Computed values

At the HSE12s level, the (001) surface of GdVO4 (I41/a) (5.6 Å film) shows a conduction band minimum below the vacuum level of 3.5 eV. At the SOGGA level, the Sr_In defect in blue gold (In2Au) (1-in-16 replacement) shows an electronic density of states near the Fermi level (within about 0.4 eV) of 0.335 states/eV per atom. At the r²SCAN level, the Ni_Co defect in AuPd9Co2 (P4/mmm, #123) (1-in-8 replacement) (remark: doubtful: it includes the strain energy of another functional's geometry) shows a substitution energy E_sub of 0.2 eV. At the SevenNet-0 (machine-learned potential) level, RbCsSe (P4/nmm, #129) shows an elastic modulus C44 of 4.29 GPa, a Poisson's ratio νH in the Hill approximation of 0.328, a vL (polycrystal) of 2.430 km/s, a transverse acoustic velocity vT in polycrystalline form of 1.229 km/s and a θD^el of 112.8 K.